First-principles data

[GGA-PBEsol] TiO₂ (Pnma, No. 62), (0 0 1) face, 4.5 Å film: electron affinity = 4.16 eV [expt.: TiO2 (phase not stated): electron affinity = 4.1 eV]
[r²SCAN] wurtzite BN, (112̄0) face, 8.9 Å film: electron affinity = 2.48 eV [expt.: BN (cubic, F-43m): electron affinity = -0.3 eV]
[GGA-PBE] CdHg4Se4Te (Imm2), (010) surface, 9.0 Å film: electron affinity = 4.68 eV
[r2SCAN+D3(BJ)-ATM] rutile-type SiO₂, (0 0 1) face, 8.1 Å film: electron affinity = 3.63 eV [expt.: SiO2 (amorphous): electron affinity = 0.9 eV (298 K)]
[GGA-PBEsol] TaNbO5 (Pmn21), (100) surface, 9.5 Å film: electron affinity = 3.96 eV
[PBE0@PBE] Ga₅P₂As₂Sb (Cm, No. 8), (0 1 0) face, 6.0 Å film: electron affinity = 4.28 eV
[GGA-PBEsol] ordered In₀.₅Ga₀.₅N (P3m1, No. 156), (112̄0) face, 5.0 Å film: electron affinity = 4.71 eV
[GGA-PBEsol] GaCaLiAs₂ (P3m1, No. 156), (112̄0) face, 6.2 Å film: electron affinity = 3.68 eV
[LAK] BP, thin (110)-oriented layer, about 10 Å thick, with As for the outermost P: electron affinity = 4.54 eV
[GGA-PBE] In₃AsSb₂ (P3m1, No. 156), (112̄0) face, 6.8 Å film: electron affinity = 4.43 eV
[PW91] alpha-GeTe, (112̄0) face, 10.4 Å film: electron affinity = 4.25 eV [expt.: GeTe (R3m): electron affinity = 4.2 eV (2e+20 carriers per cm³, from Al-Al2O3-GeTe junction, tunnelling)]
[PBE+D3] α-quartz GeO₂ (P3₂21, No. 154), (0001) face, 7.6 Å film: electron affinity = 5.28 eV
[GGA-PBE] α-NaS, (101̄0) face, 4.4 Å film: electron affinity = 2.36 eV
[GGA-PBEsol] BiSb₃Te₆, 2D sheet: electron affinity = 4.48 eV
[GGA-PBE] MgO, (1 1 0) face, 7.5 Å film: electron affinity = 2.75 eV [expt.: MgO (Fm-3m): electron affinity = 0.85 eV]
[PBE0@PBE] ordered AlP₀.₅As₀.₅ (R3m, No. 160), (112̄0) face, 3.9 Å film: electron affinity = 3.14 eV